Calculated properties

Q: What does r²SCAN with half a core hole give for an O atom (neighbours Zn at 1.94 Å (which has 4 O), Zn at 1.97 Å (4 O), Zn at 2.00 Å (4 O), In at 2.24 Å (6 O)) in amorphous InZnO_x (In/Zn = 1/2) (quenched sample no. 5, free of defects, convolved with a 1 eV broadening function, energies calibrated on the observed peak of ZnO) (remark: not checked against measurements; a learned potential made the glass)?
A: The peak cross-section of the O K-edge absorption (1st of 2 peaks) is 1.15 Mb and the peak cross-section of the O K-edge absorption (2nd of 2 peaks) is 0.65 Mb.

Task: estimate the HSE result for a Ge dangling bond (backed by three Ge) with added Cl near the interface of Al2O3 on Ge(001) (0.3 Å into the Ge from interface 1, the upper (001) face of Ge against Al2O3) (remark: one site in one model; includes a wider rearrangement of the stack; the site was built around H, so may be tight; a lower structure may be missing; the passivant also bonds to other atoms; not checked against measurements).
Answer: passivation reaction energy (negative if exothermic) exchanging atoms with Cl2 molecules (Fermi level at mid-gap of Ge) 0.13 eV and passivation reaction energy (negative if exothermic) from HCl, releasing 1/2 H2 (Fermi level at mid-gap of Ge) 1.11 eV

Q: What does r²SCAN+rVV10 give for the band of the C-H stretch of CH bonded to two C and O (one mode per cell) at the reacting site before the step O-AlMe(OiPr)* + H2O → O-Al(OH)(OiPr)* + CH4 (earlier: AlMe2(OiPr) monomer binds at O-H and loses Me as CH4) on amorphous InGaZnO4 surface model (OH coverage = 6.9 nm⁻²) (computational cell 1.2 nm² in area) (remark: one small patch, and a learned potential made the glass)?
A: The mean length of the stretching bonds is 1.098 Å and the Cartesian force constant between the bond's two atoms (along the bond) is 28.5 eV/Å².

Q: What does GGA-PBEsol give for Co50Ta50 in amorphous form (melt-quenched, collinear ferromagnetic initialisation) (remark: a learned potential made the glass)?
A: The shortest distance from Co to the nearest Co is 2.21 Å, the shortest distance from Co to the nearest Ta is 2.22 Å and the shortest distance from Ta to the nearest Ta is 2.61 Å.

Task: estimate the r²SCAN+rVV10 result for the removal of one surface atom as TiBr4(g) on initially bare anatase TiO2(001), after replacing 3.1 O per nm² by 2 Br each (1.28 nm² cell) (remark: not checked against measurements; a rebuilt layer, which a real surface needn't reach; an upper bound; the starting surface has a lower form).
Answer: removal energy (at the easiest site found, with any ligands taken from the surface) 3.53 eV

Task: estimate the RPBE at r²SCAN's lattice result for the C–Ga complex (CAl–GaAl) in corundum (Al2O3) (C1 geometry, q = +3).
Answer: mean distance from C to 3 O neighbours (for the defect's C) 1.304 Å

Q: What does r²SCAN give for an O atom (bonded to 1 Ga and 3 Zn; 2.75 Å from the defect) at interstitial H (charge -1; as H on metal; nearest metals Zn at 1.7 Å, Zn at 1.7 Å, Ga at 2.6 Å, Ga at 3.0 Å and Zn at 3.4 Å) in amorphous GaZnO_x (Ga/Zn = 1/1) (remark: not checked against measurements; a learned potential made the glass; the structure isn't a minimum in HSE06; usually not the lowest form at this charge; without the cell's charged background, about 0.2 eV higher per unit of positive charge; with the core hole its sign may differ)?
A: The initial-state O 1s binding-energy shift (relative to its element's mean in the defect-free film) is -0.09 eV and the initial-state O 1s binding-energy shift (relative to the same atom without the defect) is -0.28 eV.

Q: What does B3LYP-D4/C-PCM with no outer waters give for the uncharged aqueous species [Cu(C6H5O3)(H2O)] (distorted T-shaped, singlet, ligand bound by 1 carbonyl O and 1 phenolic O; ligand, in any protonation state: maltolate)?
A: The O-H bond length of the most positive H is 0.972 Å, the zero-point energy is 329.1 kJ/mol and the coordination number of Cu is 3.

Q: What does HSE06 ΔSCF on r²SCAN+rVV10 geometries give for a C atom (in a molecule with no bond to the surface; bonded to 2 H, O and C; one of 3 alike) of intact adsorbed Sb(OEt)3 on (101) surface of α-cristobalite SiO2 with a single-silanol density of 4.9 nm⁻² (adsorbed at a surface density of 0.61 × 10¹⁴ per cm²) (remark: its lab check passed, but had no case like this; less sure, as electrons probably drifted into a level that the hole pulls down)?
A: The core-level C 1s binding energy (from the vacuum level of the adsorbate-free surface, calibrated to one measured line) is 291.89 eV.

Q: What does HSE give for oxygen vacancy near the GeO2/Ge(001) interface (1.9 Å into the amorphous GeO2 from interface 1, total charge 0, reaction: Ge-Ge + H2O → Ge-OH + H-Ge) (remark: one path at one site in one model; may include a change elsewhere in the stack; more than one step, with one saddle converged; not checked against measurements)?
A: The energy of the transition state relative to the neutral site alone and H2O in the gas is 1.61 eV.

Q: What does r²SCAN give for a Ga atom (bonded to 5 O; 3.02 Å from the defect) at interstitial H (charge -1; as H on metal; nearest metals Ga at 1.7 Å, In at 1.9 Å, Ga at 2.8 Å, Ga at 3.0 Å and Ga at 3.0 Å) in a-InGaZnO (In:Ga:Zn = 2:3:1) (remark: not checked against measurements; a learned potential made the glass; usually not the lowest form at this charge; without the cell's charged background, about 0.2 eV higher per unit of positive charge; with the core hole its sign may differ)?
A: The initial-state Ga 1s binding-energy shift (relative to its element's mean in the defect-free film) is 0.20 eV and the initial-state Ga 1s binding-energy shift (relative to the same atom without the defect) is -0.06 eV.

Task: estimate the HSE result for the Si–vacancy complex (SiGe–VO) in argutite (GeO2) (charge +1, spin 1/2, about C2v symmetry, nucleus: Ge with 6 O at 1.88 to 1.93 Å, 3.41 Å from the atom with the most spin) (remark: this charge is never the stable one; the isotropic part lacks core polarization).
Answer: isotropic ⁷³Ge hyperfine coupling a -39.4 MHz and axial ⁷³Ge hyperfine coupling b (A∥ = a + 2b) -1.48 MHz

Task: estimate the HSE result for Al on Hf's site near the interface of amorphous HfO2 on amorphous Al2O3 (2.2 Å into the amorphous HfO2 from interface 2, at a site bonded to 6 O) (remark: one site in one model; a metastable level; not converged with the cell's size; this method missed its lab check; includes rebonding).
Answer: vertical level above valence band of amorphous HfO2 (charge 0 to -1) 3.17 eV, relaxation energy after the vertical transition (charge 0 to -1) 1.83 eV, vertical level above valence band of amorphous HfO2 (charge -1 to 0) -0.06 eV, relaxation energy after the vertical transition (charge -1 to 0) 1.40 eV and mass-weighted displacement ΔQ between the charge states (0/-1) 6.3 amu^½ Å

Task: estimate the HISS result for the V_PO complex close to the Al2O3/InP(001) (In-terminated) interface (2.0 Å below interface 1 on the InP side, top Al2O3/cation-terminated InP(001) interface) (remark: one site in one model; includes a wider rearrangement of the stack; not checked against measurements).
Answer: passivation reaction energy (negative if exothermic) exchanging atoms with O2 molecules (Fermi level at mid-gap of InP) -2.80 eV and passivation reaction energy (negative if exothermic) from H2O, releasing H2 (Fermi level at mid-gap of InP) -0.04 eV

Q: What does ωB97M-V//ωB97X-D3(BJ) give for the reaction of Al(C2H5)(OH)2 with H2O to form Al(OH)3 and C2H6 in the gas phase (remark: this method missed its lab check on activation energies)?
A: The activation enthalpy at 298 K (from separated reactants, singlet path) is -5.1 kJ/mol.

Q: What does harmonic transition-state theory on RPBE//rev-vdW-DF2 give for the Nb(CH3)3Cl2* → Nb(CH3)3Cl* + Cl* step on Si-terminated NbSi2(10-12) at a CH3 precoverage of 6.5 nm⁻² (slab area 1.53 × 10⁻¹⁴ cm² per cell) (remark: the surface itself rearranges; the barrier may be far too high, as the path may not begin at the reactant's lowest pose; the layer rearranges into a higher form than its reference, and a lower one may exist; may include a further rebuilding of the surface; no saddle was found on the path; may be too fast, as any rise to the separated fragments isn't counted; the reactant is unbound in this method, so this means little)?
A: The log10 of the forward rate constant in s⁻¹ (200 °C) is -33.0, the log10 of the forward rate constant in s⁻¹ (300 °C) is -25.6 and the log10 of the forward rate constant in s⁻¹ (400 °C) is -20.4.

Q: What does DD-r²SCAN give for a substitutional Ga impurity at the In site (GaIn) in c-In2O3 (most stable geometry for each charge state) (remark: the supercell may bias an open shell's anisotropy; not checked against measurements)?
A: The lowest principal value of the elastic dipole (positive if it expands the crystal) (charge +1, Fermi level at the valence band top) is -8.8 eV, the middle principal value of the elastic dipole (positive if it expands the crystal) (charge +1, Fermi level at the valence band top) is -7.2 eV and the highest principal value of the elastic dipole (positive if it expands the crystal) (charge +1, Fermi level at the valence band top) is -4.7 eV.

Q: What does HISS give for the vacancy–H complex (V(Si)–H(i)) in beta-Si3N4 (P6_3/m, no. 176) (total magnetization (μB): 0 for q = -1, 1 for q = -2, metastable minimum for q = -2) (remark: one charge is never the lowest (negative U))?
A: The mass-weighted displacement ΔQ between the charge states (-1/-2) is 4.13 amu^½ Å and the largest displacement of an atom between the charge states (-1/-2) is 0.92 Å.

Q: What does optB88-vdW//rev-vdW-DF2 give for the reaction MoO(OH)Br2* → MoOBr2* + OH* on Mo/Si-terminated tetragonal MoSi2(110) (remark: the same calculation in rev-vdW-DF2 missed its lab check)?
A: The activation barrier from the adsorbed reactant is 0.68 eV.

Q: What does HSE give for C on O's site next to Sr on Hf's site in HfO2 (Pca21) (in its lowest form at each charge) (remark: not checked against measurements)?
A: The transition level above valence band (0/-1) is 3.39 eV, the pressure coefficient of the transition level's height above the valence band (0/-1) is 17 meV/GPa and the pressure coefficient of the transition level's depth below the conduction band (0/-1) is -8 meV/GPa.

Q: What does DD-r²SCAN give for Pt on Si's site next to Te on Si's site in diamond cubic Si (Fd-3m) (net spin 0 μB at charge +2 and 1 μB at charge +1)?
A: The transition level above valence band (+2/+1) is 0.23 eV and the transition level below conduction band (+2/+1) is 0.92 eV.

Task: estimate the rev-vdW-DF2//r²SCAN+rVV10 result for the ligand transfer F* + AlCl(CH3)2 → CH3* + AlFCl(CH3), which hands CH3 to a top La atom (originally bonded to 9 F; already with 1 CH3 in place of as many F) on LaF3(0001) (periodic surface cell, 1.33 nm² in area) (remark: not checked against measurements; the ligand ends on another atom).
Answer: reaction energy (from the separated reactants to the separated products) 0.97 eV and desorption energy of the gaseous product 1.00 eV

Q: What does GGA-PBEsol give for perovskite-type SrZrO3 in which tin replaces 6 of the zirconium atoms in 8 formula units (single stress-free SQS, space group P21/m, pseudocubic axes a ≤ b ≤ c, single-domain response at 0 K and constant strain) (remark: the same calculation in r2SCAN+rVV10 missed its lab check)?
A: The mean static permittivity is 19.9, the static permittivity along a is 19.3, the static permittivity along b is 21.5 and the static permittivity along c is 19.0.

Task: estimate the LAK on r²SCAN geometries result for substitutionally Cl-doped MgZnO2 (Pmc21, 6.25% of O sites, 2.6×10²¹ cm⁻³) (ordered alloy, periodic array of neutral dopants, site beside 2 Mg and 2 Zn, at the undoped r2SCAN lattice, site symmetry m, no spin-orbit coupling) (remark: the same calculation in HSE06 missed its lab check; another form is close in energy, and other methods may prefer it).
Answer: rise of the absorption edge (undoped host with as many electrons in rigid bands) 1.577 eV, optical effective mass (undoped host with as many electrons in rigid bands) 0.596 m_e and unscreened plasma energy (undoped host with as many electrons in rigid bands) 2.47 eV

Q: What does rev-vdW-DF2 give for an ordered monolayer of the phosphonic acid C6H6F9O3P (R-PO(OH)2 → RPO3H* + ½ H2, R = 1H,1H,2H,2H-perfluorohexyl) on clean Cu(100) single-crystal surface (packing density 2.63 molecules/nm², 1 per supercell) (remark: this kind of calculation missed its lab check)?
A: The monolayer thickness (from the uncoated surface's top atom to the molecules', not counting H) is 9.0 Å.

Task: estimate the r²SCAN ΔSCF result for C on P's site next to O on P's site in zinc-blende InP (F-43m) (charge 0, atom: C with 4 In at 2.18 to 2.26 Å, part of the defect) (remark: such values missed their lab check; one k-point can split like atoms by about 0.3 eV).
Answer: core-level C 1s binding-energy shift (relative to C on P's site at charge -1) 0.39 eV, initial-state part of the C 1s shift (relative to C on P's site at charge -1) 0.39 eV and final-state (screening) part of the C 1s shift (relative to C on P's site at charge -1) 0.00 eV

Task: estimate the PBE0-D3(BJ) on r²SCAN+rVV10 geometries result for the reaction Ta-O + HBr → Ta-Br + H-O of one molecule with one Ta-O bond in vitreous Ta2O5 (for one 1.89 Å Ta–O bond chosen for its low-energy transition state, attacked Ta coordinated by 5 O, leaving O by 2 Ta, Ta–O–Ta angle 160°) (remark: the same calculation in r2SCAN+rVV10 missed its lab check on reaction energies; a learned potential made the glass; the search is unsure in glasses with a metal; the molecule splits at another bond first; the attacked bond doesn't fully break).
Answer: reaction energy (from the free gas and the empty glass, negative if favourable) 0.17 eV

Task: estimate the r²SCAN+rVV10 result for the reaction AsH3(g) → AsH2* + H* (dissociative adsorption; AsH2 goes to the Ga atom and H to the N atom) at two top atoms that face each other across a trough (bare Ga and bare N) on clean (10-10) surface of GaN (slab model with a 1.32 nm² lateral cell) (remark: not checked against measurements).
Answer: adsorption energy before reaction (negative if bound) -0.87 eV and reaction energy (from the separated reactants to the product) -2.01 eV

Task: estimate the HISS result for an O vacancy with added S near the interface of amorphous HfO2 on amorphous InGaZnO4 (5.7 Å into the amorphous HfO2 from interface 1) (remark: one site in one model; a metastable level in HSE06; the passivant doesn't stay bonded at the defect; includes a wider rearrangement of the stack; its depth differs with its charge; the same calculation in HSE06 missed its lab check).
Answer: transition level above valence band of amorphous InGaZnO4 (+5/+4) 2.77 eV

Task: estimate the HSE result for Ga migration by the vacancy mechanism in cubic Y2O3 (Ia-3) (path: the lowest for long-range travel, on Y's site, paired with a vacancy of Y, charge -3) (remark: not checked against measurements).
Answer: migration barrier 2.25 eV

Q: What does rev-vdW-DF2 give for the reaction Al(N(CH3)2)3* → Al(N(CH3)2)2* + N(CH3)2* on Al/Ni-terminated NiAl(110) precovered with 12.2 Al per nm² (1.64 nm² cell)?
A: The Al-N distance in the transition state (breaking bond) is 2.77 Å, the magnitude of the transition state's imaginary frequency (rigid slab) is 47 cm-1, the net Bader charge on the adsorbate in the transition state is -1.30 e and the zero-point correction to the forward barrier is -0.02 eV.

Task: estimate the rev-vdW-DF2 result for the dissociation of adsorbed CH3CH2I into adsorbed C2H5 and I on Br-precovered Mo(110) (5.3 Br atoms per nm²) (slab area 1.12 × 10⁻¹⁴ cm² per cell) (remark: the layer rearranges into a higher form than its reference, and a lower one may exist).
Answer: C-I distance in the transition state (breaking bond) 2.72 Å, magnitude of the transition state's imaginary frequency (rigid slab) 127 cm-1, net Bader charge on the adsorbate in the transition state -0.25 e and zero-point correction to the forward barrier -0.07 eV